Calculated properties

## CdI2-type platinic oxide, at T = 300 K
r2SCAN+rVV10 results
50% quantile of the κL-weighted phonon frequency distribution for a 100 nm grain size: 144 1/cm
90% quantile of the κL-weighted phonon frequency distribution for a 100 nm grain size: 249 1/cm

## silver chromium sulfide (AgCr2S4) in No. 227, at T = 600 K
r2SCAN results
50% quantile of the κL-weighted phonon frequency distribution for a 100 nm grain size: 55 1/cm
90% quantile of the κL-weighted phonon frequency distribution for a 100 nm grain size: 158 1/cm